Computed values

1. tetragonal ordered Hf0.5Ti1.5CN in #99: SevenNet-l3i5 (machine-learned potential) elastic tensor component C44 149.3 GPa, ν_H 0.241, polycrystalline longitudinal elastic wave velocity v_l 8.018 km s⁻¹, isotropic aggregate V_S 4.685 km s⁻¹, elastic-constant Debye temperature T_D 704.2 K
2. cubic TaPtIn in #216: HSE06 volume 20.0 Å^3/atom
3. LaRu2Ge2 in I4/mmm, (100) surface, 6.4 Å film: LDA (remark: doubtful: it includes the strain energy of another functional's geometry) γ_surf 2.07 J m-2
4. ZrCuGeAs in P4/nmm, (100) surface, 5.5 Å film: PET-OMat-S (machine-learned potential) γ_surf 1.45 J m-2
5. hexagonal Hf3Ti2Sb3 in #193, neutral hafnium on the titanium site, 32 atoms per supercell: r2SCAN+SOC average DOS within approximately ±0.4 eV of the Fermi level 0.744 states/eV per atom
6. rhombohedral K2PbMoWO8 in #160: HSE06 direction-averaged hole mass m_h (harmonic mean) 1.069 m₀, mixing enthalpy with respect to R-3m K2PbMo2O8 and R-3m K2PbW2O8 -0.010 meV/atom
7. trigonal In2GaAl3P6 in #156, hafnium incorporated on the indium sublattice (site 1 of 2), 1/6 substitution: LAK (remark: doubtful: the moment doesn't fit the electron count, so bands are partly filled on this k-mesh) total spin magnetic moment of the cell 0.518 Bohr magnetons, highest spin moment of any atom 0.228 Bohr magnetons
8. trigonal GaSiO3 in #162, (11-20) face, 4.7 Å thick film: HSE06 mean nearest-neighbour (NN) spacing 1.721 angstrom, height difference between the highest and lowest nuclei in the film 4.247 angstrom, minimum interatomic distance 1.636 angstrom
9. tetragonal ordered In0.2Al0.8Sb in #119, neutral aluminum on the antimony site (site 3 of 3), 30 atoms per supercell: SOGGA (remark: doubtful) total spin magnetic moment of the cell 0.257 Bohr magnetons, highest spin moment of any atom 0.018 Bohr magnetons
10. TiVPtSe6 in Cm, sheet, 1 layer: rVV10 net magnetization 0.11 Bohr magnetons per atom
11. orthorhombic Fe2AgS3 in #64, bismuth incorporated on the sulfur sublattice (4-fold site), 1/12 substitution: r2SCAN average DOS within approximately ±0.4 eV of the Fermi level 0.395 states/eV per atom, spin polarisation near the Fermi level -28.57 %, total spin magnetic moment of the cell 30.75 Bohr magnetons, highest spin moment of any atom 3.556 Bohr magnetons
12. monoclinic In3GaAl2P6 in #6: HSEsol calculated widest band gap in the vicinity of the Fermi level 2.090 eV, calculated ε(lowest unoccupied) − ε(highest occupied) 2.090 eV
13. monoclinic MgAg2SiTe2S2 in #5: mTASK electron effective mass m* 0.30 m₀
14. Sn2S3Se, sheet: r2SCAN+D3(BJ)-ATM electron affinity 5.21 eV
15. Ti2Mo5 in R-3m: EAM (force field) arithmetic mean of the Voigt and Reuss shear moduli 95.44 GPa, modulus of elasticity (Hill average) 246.5 GPa, elastic tensor component C11 331.4 GPa, elastic tensor component C12 134.2 GPa, elastic tensor component C13 126.5 GPa, elastic tensor component C33 334.1 GPa
16. monoclinic ordered Ga0.7Al0.3 in #12, (100) face, 14.8 Å thick film: PBEsol average DOS within approximately ±0.2 eV of the Fermi level 0.401 states/eV per atom